Ta2WSb (P42/mmc) by Meep, on r²SCAN+rVV10 => contrast of the mask's dense lines 94.5 %, mask's difference in best focus between two pitches 7.0 nm